{"compound": "NiAs-type ScTe", "space_group": "P63/mmc", "method": "GGA-PBE", "total magnetic moment per atom [Bohr magnetons per atom]": 0.0}
{"compound": "ThB4", "space_group": "No. 127", "method": "GGA-PBE", "total magnetic moment per atom [Bohr magnetons per atom]": 0.0}
{"compound": "PbBi2S4", "space_group": "No. 166", "method": "r2SCAN+rVV10", "total magnetic moment per atom [Bohr magnetons per atom]": 0.0}
{"compound": "SmAlO3", "space_group": "Pnma", "method": "r²SCAN", "remark": "4f moments left out", "total magnetic moment per atom [Bohr magnetons per atom]": 0.0}
{"compound": "RbYO2", "space_group": "No. 194", "method": "r²SCAN", "total magnetic moment per atom [Bohr magnetons per atom]": 0.0}
{"compound": "BaLa4Sb2", "space_group": "No. 123", "method": "GGA-PBE", "total magnetic moment per atom [Bohr magnetons per atom]": 0.0}
{"compound": "Ca2ThZrSb2", "space_group": "No. 115", "method": "r²SCAN", "total magnetic moment per atom [Bohr magnetons per atom]": 0.0}
{"compound": "Mg2Ga", "space_group": "I4/mcm", "method": "r²SCAN", "total magnetic moment per atom [Bohr magnetons per atom]": 0.0}
{"compound": "YRhSb", "space_group": "No. 216", "method": "r²SCAN", "total magnetic moment per atom [Bohr magnetons per atom]": 0.0}
{"compound": "YAgTe2", "space_group": "No. 113", "method": "r²SCAN", "total magnetic moment per atom [Bohr magnetons per atom]": 0.0}
{"compound": "TlHf2TiS6", "space_group": "No. 189", "method": "r²SCAN", "remark": "the magnetic order is undecided", "total magnetic moment per atom [Bohr magnetons per atom]": 0.0}
{"compound": "SrCuPS4", "space_group": "No. 9", "method": "r²SCAN", "total magnetic moment per atom [Bohr magnetons per atom]": 0.0}
{"compound": "Li2PbZnO4", "space_group": "No. 31", "method": "r2SCAN+rVV10", "total magnetic moment per atom [Bohr magnetons per atom]": 0.0}
{"compound": "Cs3TlV2O6F2", "space_group": "No. 11", "method": "r²SCAN", "total magnetic moment per atom [Bohr magnetons per atom]": 0.0}
{"compound": "KN3", "space_group": "R-3m", "method": "r2SCAN+rVV10", "total magnetic moment per atom [Bohr magnetons per atom]": 0.0}
{"compound": "PaHg3", "space_group": "No. 225", "method": "r²SCAN", "total magnetic moment per atom [Bohr magnetons per atom]": 0.0}
{"compound": "CaCu5Sb", "space_group": "No. 129", "method": "r²SCAN", "total magnetic moment per atom [Bohr magnetons per atom]": 0.0}
{"compound": "Ra2ZnN2", "space_group": "I4/mmm", "method": "r2SCAN+rVV10", "total magnetic moment per atom [Bohr magnetons per atom]": 0.0}
{"compound": "6R-TaSe2", "space_group": "No. 160", "method": "optB86b-vdW", "total magnetic moment per atom [Bohr magnetons per atom]": 0.0}
{"compound": "Na2Al2O(BO3)2", "space_group": "P-31c", "method": "r²SCAN", "total magnetic moment per atom [Bohr magnetons per atom]": 0.0}
{"compound": "rocksalt ScC", "method": "GGA-PBE", "total magnetic moment per atom [Bohr magnetons per atom]": 0.0}
{"compound": "K2Ag2Ca3Br10", "space_group": "No. 12", "method": "r2SCAN+rVV10", "total magnetic moment per atom [Bohr magnetons per atom]": 0.0}
{"compound": "AgCu2I3", "space_group": "No. 44", "method": "r2SCAN+rVV10", "total magnetic moment per atom [Bohr magnetons per atom]": 0.0}
{"compound": "LaOBr", "space_group": "No. 129", "method": "r2SCAN+D3", "total magnetic moment per atom [Bohr magnetons per atom]": 0.0}